With r²SCAN, we obtain for a N_O center (site 1 of 4) in ordered Hf0.5Zr0.5SiO4 in No. 115 (6.25% N) a length of lattice vector a of 3.715 Å, a unit cell dimension c of 9.846 Å, a doped-site bond distance d_avg, averaged over the 2 nearest neighbours of 1.914 Å and a relative change in volume per atom of 0.273 %.
Calculations on a Sn_Sb center in In3P2Sb in No. 156 (1 in 4) with r²SCAN yield a length of lattice vector a of 4.294 Å, a unit cell dimension c of 10.77 Å, a doped-site bond distance d_avg, averaged over the 4 nearest neighbours of 2.762 Å and a relative change in volume per atom of -0.258 %.